Compound, Case, Theory, Remark, Result
"single Mg adatom on suspended graphene containing a H-passivated divacancy, one H on each of its 4 edge atoms", relaxed adsorption geometry, r2SCAN+rVV10, this method missed its lab check, atom-to-midplane distance of the sheet 3.56 angstrom
one Zr atom on a free-standing pristine MoTe2 monolayer with the trigonal prismatic 1H structure, saddle-point geometry for through-sheet diffusion, r2SCAN+rVV10, the top is a crossing of two electronic states, "atom-to-midplane distance of the sheet 2.60 angstrom; Zr Bader charge 1.24 e; Hirshfeld spin population of Zr, N↑ − N↓ 0.40 μ_B; total magnetic moment 2 μ_B; shortest zirconium–tellurium distance 2.64 angstrom; shortest zirconium–molybdenum distance 2.75 angstrom"